Computed values

Compound & System & Theory & Remark & E$_B$(N 1s) (adsorbate-free surface E$_{vac}$ = 0, calibrated to one experimental line) [eV] & N 1s core-level shift with respect to the substrate line [eV] \\
\hline
bare (10$\bar{1}$0) β-Si$_3$N$_4$ & surface N atom (bonded to 3 Si; 2.1 Å below the adsorbate-free surface's top heavy atom) beside reacted AlMe3 (split into CH3Al (on N) and 2 × CH3 (on Si)), adsorbate coverage of 0.76 per nm² & HSE06 ΔSCF on r2SCAN+rVV10 geometries & its lab check passed, but had no case like this; other products may be lower & 402.80 & -0.79 \\